B2GP-PLYP-D3(BJ)//ωB97X-D3(BJ) predicts that the gas-phase dipolar dissociation e⁻ + TaF₅(AsH₃) → TaF₅⁻ + AsH₃⁺ + e⁻ (remark: not checked against measurements) has a thermochemical threshold at 0 K of 9.12 eV.